According to HSE06, the (112) surface of CuInSiS4 (I-4) (ending in S over CuInSi, from the bulk band edges) has an electron affinity χ of 3.95 eV.
At the r2SCAN level, the (1-21) surface of Cu4NiSi2S7 (P1) (ending in 2 S (out of 7 S) over Cu4NiSi2, from the bulk band edges) shows an electron affinity χ of 6.43 eV.
At the HSE06 level, a (111)-oriented cuprous sulfate surface (Fddd, orthorhombic) (Cu-terminated, with O beneath, from the bulk band edges) shows an electron affinity χ of 3.03 eV.
At the HSE06 level, a (111) slab of YSc₅N₆ (yttrium scandium nitride) (C2/m, monoclinic) (Sc₂N₂-terminated, with Sc₂N₂ beneath, from the bulk band edges) shows an electron affinity χ of 3.26 eV.
At the r2SCAN level, a (11-1)-oriented fergusonite lutetium tantalate surface (C2/c, monoclinic) (O-terminated, with Lu beneath, from the bulk band edges) shows an electron affinity χ of 1.25 eV.
According to r2SCAN, the (001) surface of BaY2Si2O7F2 (P-1) (ending in Y over F, from the bulk band edges) has an electron affinity χ of 0.35 eV.
At the HSE06 level, the (001) surface of Ge4SeS3 (Pm) (ending in S over Ge, Ge and Se, from the bulk band edges) shows an electron affinity χ of 4.19 eV.
According to HSE06, a (100)-oriented Mg₂TiO₅B surface (Pbam, orthorhombic) (terminated by half a layer of Mg, with 2 O, O, 2 O, B, Ti, Ti, B, 2 O, O, 2 O, 4 Mg and 2 O beneath, from the bulk band edges) has an electron affinity χ of 1.38 eV.
According to r²SCAN+U, a (010) slab of Ba₂YWO₆ (barium yttrium tungsten oxide) (C2/m, monoclinic) (O-terminated, with 2 Ba beneath, from the bulk band edges) has an electron affinity χ of 0.88 eV.
According to HSE06, the (01-1) surface of Y2V2O7 (P-1) (ending in O over 2 V, from the bulk band edges) has an electron affinity χ of 4.27 eV.
According to r²SCAN+U, a (100)-oriented SrVB₂O₆ surface (P-1, triclinic) (terminated by half a layer of O, with B, O, half a layer of O and SrV beneath, from the bulk band edges) has an electron affinity χ of 4.80 eV.
According to r²SCAN+rVV10, a (201) slab of Sr₃AlSb₃ (strontium aluminum antimonide) (Cmce, orthorhombic) (Sr-terminated, with Sb, Sr, Sb, Al, Sr, Sb and Sr beneath, from the bulk band edges) has an electron affinity χ of 2.82 eV.
According to HSE06, a (100)-oriented AgGeNbO₅ surface (C2/c, monoclinic) (O-terminated, with O and AgGeNbO beneath, from the bulk band edges) has an electron affinity χ of 3.39 eV.
According to HSE06, a (021) slab of Sr₂HfS₄ (strontium hafnium sulfide) (Pbam, orthorhombic) (terminated by half a layer of S, with half a layer of S and Sr beneath, from the bulk band edges) has an electron affinity χ of 3.29 eV.
At the r²SCAN+U level, a (010) slab of Ca₂CrVO₇ (calcium chromium vanadium oxide) (Cm, monoclinic) (Ca-terminated, with 2 O beneath, from the bulk band edges) shows an electron affinity χ of 3.51 eV.
Measurements on Ge (diamond, Fd-3m) find an electron affinity of 4.13 eV (298 K). According to r2SCAN, a (100)-oriented germanium surface (P4₃2₁2, tetragonal) (Ge-terminated, with Ge, Ge and Ge beneath, from the bulk band edges) has an electron affinity χ of 4.19 eV.
According to HSE06, a (010)-oriented CuSb₆O₁₆S₂ surface (P-1, triclinic) (terminated by 2 O, with Sb beneath, from the bulk band edges) has an electron affinity χ of 4.48 eV.
According to HSE06, a (100)-oriented cubic perovskite calcium titanium oxide surface (TiO₂-terminated, with CaO beneath, from the bulk band edges) has an electron affinity χ of 3.05 eV.
According to r²SCAN+U, the (11-20) surface of La2FeAlO6 (R-3) (ending in O over O and O, from the bulk band edges) has an electron affinity χ of 3.55 eV.
At the HSE06 level, a (111) slab of SrCu₂O₃ (strontium copper oxide) (Cmmm, orthorhombic) (O-terminated, with Cu beneath, from the bulk band edges) shows an electron affinity χ of 2.29 eV.
At the HSE06 level, a (001) slab of SrTm₂S₄ (strontium thulium sulfide) (Pnma, orthorhombic) (S-terminated, with S and Sr beneath, from the bulk band edges) (remark: 4f levels left out) shows an electron affinity χ of 3.64 eV.
According to HSE06, a (010)-oriented orthorhombic zinc monoantimonide surface (Zn-terminated, with Sb beneath, from the bulk band edges) has an electron affinity χ of 3.93 eV.
According to r2SCAN, a (100)-oriented RhSr₈Si₂O₁₄ surface (C2, monoclinic) (O-terminated, with O and Sr beneath, from the bulk band edges) has an electron affinity χ of 3.45 eV.
At the HSE06 level, a (100)-oriented zinc silicate surface (I-42m, tetragonal) (terminated by 2 O, with Zn₂Si beneath, from the bulk band edges) shows an electron affinity χ of 4.98 eV.